Calculated properties

Calculations on In-doped layered hexagonal GaN (8.33% of cation sites, layers held flat) (epitaxial constraint: wurtzite-phase (0001), biaxial strain -2%, single quasirandom configuration, Ga44In4N48) with r2SCAN (remark: not checked against measurements) yield a ΔE vs. wurtzite film of 642.6 meV per formula unit.

Calculations on (Zn, Zr) co-doped layered hexagonal AlN with 8.33% Zn and 8.33% Zr on the cation sites, layers held flat (epitaxial constraint: wurtzite-phase (0001), biaxial strain -1%, single quasirandom configuration, Al40Zn4Zr4N48) with PBEsol (remark: not checked against measurements) yield a ΔE vs. wurtzite film of 390.4 meV per formula unit.

With r2SCAN, we obtain for (Mg, Zr) co-doped layered hexagonal AlN with 16.7% Mg and 16.7% Zr on the cation sites, layers held flat (epitaxial constraint: wurtzite-phase (0001), biaxial strain -2%, single quasirandom configuration, Al32Mg8Zr8N48) (remark: not checked against measurements) a ΔE vs. wurtzite film of 400.4 meV per formula unit.

With r²SCAN+rVV10, we obtain for (Mg, Hf) co-doped layered hexagonal GaN with 16.7% Mg and 16.7% Hf on the cation sites, layers held flat (epitaxial constraint: wurtzite-phase (0001), biaxial strain 0%, single quasirandom configuration, Ga32Mg8Hf8N48) (remark: not checked against measurements) a ΔE vs. wurtzite film of 344.3 meV per formula unit.

Calculations on (Zn, Si) co-doped layered hexagonal GaN with 16.7% Zn and 16.7% Si on the cation sites, layers held flat (epitaxial constraint: wurtzite-phase (0001), biaxial strain 0%, single quasirandom configuration, Ga32Zn8Si8N48) with LDA (remark: not checked against measurements) yield a ΔE vs. wurtzite film of 553.4 meV per formula unit.

Calculations on h-BN-like Al0.75Sc0.25N with 6.25% Zr and 2.08% compensating vacancies on the cation sublattice, constrained to be planar (epitaxial constraint: wurtzite-phase (0001), biaxial strain -1%, single quasirandom configuration, Al32Sc12Zr3N48) with r²SCAN+rVV10 (remark: not checked against measurements) yield a ΔE vs. wurtzite film of 258.0 meV per formula unit.

Calculations on Ca-doped layered hexagonal ZnO (8.33% of cation sites, layers held flat) (epitaxial constraint: wurtzite-phase (0001), biaxial strain -2%, single quasirandom configuration, Zn44Ca4O48) with HSE06 on r²SCAN+rVV10 geometries (remark: not checked against measurements) yield a ΔE vs. wurtzite film of 329.6 meV per formula unit.

Calculations on (Zn, Hf) co-doped layered hexagonal GaN with 16.7% Zn and 16.7% Hf on the cation sites, layers held flat (epitaxial constraint: wurtzite-phase (0001), biaxial strain -2%, single quasirandom configuration, Ga32Zn8Hf8N48) with LDA (remark: not checked against measurements) yield a ΔE vs. wurtzite film of 473.1 meV per formula unit.